DFT results

r2SCAN+rVV10+SOC gives an As substitutional on N (AsN) (next to 3 Hf and 3 Sc) in Hf2N4Sc3 in C2/m, #12 (on 1 of 12 sublattice sites) a DOS near EF (about ±0.4 eV) of 0.323 states/eV per atom.
SevenNet-l3i5 (machine-learned potential) predicts that Ti4SnN2O in P-6m2 has a bulk modulus K of 181 GPa.
AM05 predicts that Sb on a lattice site (SbFe) in bcc Fe in Im-3m, #229 (on 1 of 32 sublattice sites) has a DOS near EF (about ±0.4 eV) of 0.927 states/eV per atom, a spin polarization ratio near the Fermi energy of 28.35 %, a total spin magnetic moment of the cell of 67.31 Bohr magnetons and a maximum spin magnetic moment on a single atom of 2.227 Bohr magnetons.
r²SCAN predicts that Ga substituting for Cd in Pt3CdO6 in Cmmm (1 in 4) (remark: doubtful: the moment doesn't fit the electron count, so bands are partly filled on this k-mesh) has a total spin magnetic moment of the cell of 0.882 Bohr magnetons and a maximum spin magnetic moment on a single atom of 0.066 Bohr magnetons.
r²SCAN gives the (110) surface of FeRhPdZn in F-43m (6.3 Å film) a magnetic moment per atom of 1.1 μB/atom.
r²SCAN gives CoCu8(101) surface in I4/mmm, #139 (d_slab = 9.7 Å) a magnetic moment per atom of 0.2 μB/atom.
PBEsol gives a (110)-cut slab of RhTa4 (around 10 Å thick, {310} surface in the parent cubic setting, substitutional V on the outermost Ta sites) a magnetic moment per atom of 0.4 μB/atom.
PBEsol predicts that a neutral vacant Li site (VLi) in GaLiO2 in I-42d, #122 (32-atom supercell, referenced to the pure elements) has an energy of formation of 5.3 eV.